Within r2SCAN+rVV10//rev-vdW-DF2, the elementary step *H$_2$O + *O → 2 *OH over Mo(110) (remark: not checked against measurements) is found to have a reaction energy (each species adsorbed separately) of -0.41 eV.

RuCl(CO)* dissociation into RuCl* and CO* on Ru(0001) was studied in RPBE//rev-vdW-DF2 (remark: this method puts whole depositions too far uphill), where its reaction energy (each species adsorbed separately) equals -0.23 eV.